1. N on O's site in amorphous In-Zn oxide (In:Zn = 2:1), at an O site originally bonded to Zn at 2.07 Å, Zn at 2.10 Å, In at 2.17 Å, In at 2.32 Å: r²SCAN (remark: a learned potential made the glass; not checked against measurements, and a related check on crystals missed; the RPA puts such levels lower in energy; one site in one model; in a larger cell the conduction band may take its electrons) E_CBM - E(+1/-1) 0.30 eV
2. 3C-SiC in F-43m, Sc on C's site: DD-RSH-CAM + a hydrogenic model with r2SCAN's band mass (remark: less sure for a partly filled d or f shell; this method missed its lab check) E(+1/0) - E_VBM 2.40 eV, E_CBM - E(+1/0) 0.04 eV
3. clean Ru(0001) vs. amorphous SiO₂ with 4.1 OH/nm², initial uptake of tetrakis(dimethylamido)titanium with no inhibitor, precursor at 10 Pa: transition-state theory on rev-vdW-DF2//r2SCAN+rVV10 (no better than guessing on published processes) (remark: this method missed its lab check on sticking probabilities; first steps on ideal surfaces, not a film's selectivity; one patch of a glass that a learned potential made; the slab has a lower form; this approach missed its lab check on selectivity; uptake on Ru(0001) may be too high; uptake on SiO2 may be too high) log10 of the uptake rate ratio of Ru(0001) to SiO₂ at 150 °C 0.0, log10 of the uptake rate ratio of Ru(0001) to SiO₂ at 250 °C 0.4, log10 of the uptake rate ratio of Ru(0001) to SiO₂ at 350 °C 1.8
4. W(CO)₂(NO)(g) dissociating to W(CO)(NO)(g) and CO(g): ωB97M-V//ωB97X-D3(BJ) (remark: not checked against measurements) D_0 1.84 eV
5. gaseous SnH3(NH2), name: amidotrihydridotin: ωB97X-D3(BJ) Hirshfeld charge on Sn 0.45 e, q_min (Hirshfeld, one terminal H on central Sn) -0.10 e, maximum Hirshfeld charge q of an individual terminal H on the central Sn atom -0.09 e, Hirshfeld charge on the NH2 ligand -0.18 e
6. gaseous NiH, name: nickel monohydride: PBE0-D3(BJ)//ωB97X-D3(BJ) (remark: not checked against measurements) vertical IE 8.49 eV, adiabatic ionization energy 8.49 eV, vertical EA 0.43 eV
7. one H2 molecule on free-standing pristine graphene: rev-vdW-DF2 on r2SCAN+rVV10 geometries (remark: r2SCAN+rVV10 missed its lab check on the few such cases measured) E(physisorbed system) − E(clean surface) − E(free adsorbate) -0.057 eV
8. NiAl in Pm-3m, In on Al's site: PBEsol + defect scattering theory (remark: not checked against measurements) residual resistivity per atomic percent in the dilute limit 0.406 μΩ cm per at.%
9. amorphous oxide with a metal composition of In:Ga:Zn = 1:1:4, O atom (bonded to 1 Ga and 3 Zn at 1.87 to 2.01 Å), defect-free, quenched sample 1: LAK on r2SCAN geometries (remark: such values missed their lab check; a learned potential made the glass) ¹⁷O QCC (C_Q) 2.34 MHz
10. amorphous HfO2 with 6.7 OH per nm², methoxo(methyl)bis(methylcyclopentadienyl)hafnium adsorbed on a full inhibitor layer of bis(dimethylamino)dimethylsilane (bound by SiMe2(NMe2)2 + H* → SiC4H12N* + C2H7N; 1.7 per nm²), less one molecule per cell,, 1.19 nm² cell, gas at 10 Pa: transition-state theory on ωB97M-V//r2SCAN+rVV10 (remark: not checked against measurements; one patch of a glass that a learned potential made; with estimated vibrations) log10 of the fractional coverage of physisorbed or chemisorbed intact molecules in equilibrium with the gas at 250 °C, not counting reactions -0.9
11. F on O's site in amorphous Ga2O3, at an O site originally bonded to Ga at 1.81 Å, Ga at 1.89 Å, Ga at 1.90 Å: HSE06 (relaxed in HSE06) (remark: a learned potential made the glass; not checked against measurements; one site in one model; the ion has left its site, so it's more like an interstitial near a neutral vacancy) E_CBM - E(+1/-1) 0.23 eV
12. gaseous SiMe3(tBu), name: (tert-butyl)trimethylsilane: PBE0-D3(BJ)//ωB97X-D3(BJ) (remark: not checked against measurements) vertical IE 9.03 eV, adiabatic ionization energy 8.06 eV
13. monoclinic ZrO₂, space group P21/c, doped with magnesium (9.38% of cation sites) and containing 4.69% compensating oxygen vacancies, stress-free, one quasi-random Zr29Mg3O61 cell: r2SCAN+rVV10 Born effective charge Z* of Mg (average) 2.26 e, Born effective charge Z* of Zr (average) 5.17 e, Born effective charge Z* of O (average) -2.57 e
14. cubic cobalt disilicide in No. 225, Mg diffusion via vacancies, on Si's site, paired with a vacancy of Si: optB86b-vdW on r2SCAN geometries (remark: not checked against measurements; the host rearranges differently round the pair and the lone vacancy) Eb(solute–vacancy), with Eb > 0 for attraction 0.23 eV
15. a free-standing (110) film of 3 cation layers cut from polar orthorhombic (Pca21) ZrO2, polar axis c, bare: HSE06 on r2SCAN+rVV10 geometries (remark: not checked against measurements) energy of the uncleaved crystal above the bulk monoclinic phase (space group P21/c) 62.7 meV per cation
16. O vacancy near the amorphous HfO₂/amorphous In₂O₃ interface, 0.3 Å into the amorphous In2O3 from interface 2, total charge 0, reaction: the O vacancy + H2 → 2 H on its cations: r2SCAN+rVV10 (remark: one path at one site in one model; an end point may not be fully relaxed; not checked against measurements) apparent reaction barrier measured from the isolated neutral site and gaseous H₂ 0.84 eV, final-state energy relative to the isolated neutral site and gas-phase H₂ 0.08 eV